| Formula | System | Functional | Remark | Result |
|---|---|---|---|---|
| HCOO adsorbate on Ru(0001) precovered with acetylacetonate (acac) at an areal density of 2.5 nm⁻² | 1.59 nm² cell, acac: acetylacetonate | RPBE//rev-vdW-DF2 | the same calculation in rev-vdW-DF2 missed its lab check on clean surfaces | E_form (ref. H2O(g), CH4(g), H2(g)) 1.72 eV |
| acac adsorbed on Al-terminated NiAl(100) | acac: acetylacetonate | r2SCAN+rVV10//rev-vdW-DF2 | the same calculation in rev-vdW-DF2 missed its lab check | E_form (ref. CH4(g), H2O(g), H2(g)) 2.25 eV |